Calculated properties

compound	space group	system	experiment	method	remark	result
Ba3Ir4Pb4	No. 217	-	-	r²SCAN	-	mean atomic volume 26.9 A^3/atom
Cs2Fe(SO4)F2	P-1	-	-	r2SCAN+U	the magnetic order is undecided	total magnetic moment per atom 0.00 μB/atom
LiBaBr3	Pm-3m	-	-	r2SCAN+rVV10	-	calculated direct band gap 4.03 eV
LuGaO3	R3c	-	-	HSE06	-	total magnetic moment per atom 0.00 μB/atom
Y2Ir3Si5	No. 72	-	-	GGA-PBE	-	formation energy from the elements -0.98 eV/atom
PbF4	I4/mmm	-	-	r²SCAN	-	reaction energy for F2 evolution 2.09 eV per molecule; weight fraction released as F2 in the first step 6.7 %
Ta5WTe2	No. 99	compare: mixture	-	GGA-PBEsol	-	V0 (PBEsol) 19.93 A^3/atom; formation energy calculated with the PBEsol functional -0.159 eV/atom
YCl3	P63/mmc	-	-	r2SCAN+rVV10	-	calculated direct band gap 3.70 eV
U2O3(AsO4)(PO4)	No. 119	-	-	r²SCAN	-	formation energy from the elements -2.57 eV/atom
TiFe2Co5	No. 123	-	-	r²SCAN	-	total magnetic moment per atom 1.75 μB/atom
BaFeO3	No. 12	-	BaFeO3 (perovskite type): density 6.303 g/cm³ (X-ray cell volume)	r2SCAN+U	-	mass density 5.96 g/cm3; energy above the convex hull of competing phases 87 meV atom⁻¹
LaCu2O4	I41/a	no spin	-	GGA-PBE	-	calculated bandgap energy 0.00 eV